Task: estimate the r²SCAN result for an O atom (neighbours In at 2.08 Å (which has 5 O), In at 2.12 Å (4 O), In at 2.38 Å (4 O); H at 2.25 Å; 2.16 Å from the defect) at an O vacancy holding one H (charge -1; as H on metal; the missing O was bonded to 3 In and 1 Ga; nearest metals In at 1.6 Å, In at 1.8 Å, In at 2.2 Å, Zn at 3.5 Å and Ga at 3.6 Å) in non-crystalline InGaZnO₄ (remark: not checked against measurements; a learned potential made the glass; metals trap two of the electrons, and in HSE06 such forms are almost never as stable as charge +1; without the cell's charged background, about 0.2 eV higher per unit of positive charge; with the core hole its sign may differ).
Answer: initial-state O 1s binding energy relative to the average for oxygen in the defect-free film -0.62 eV and initial-state oxygen 1s core-electron binding energy minus that of the same atom without the defect -0.59 eV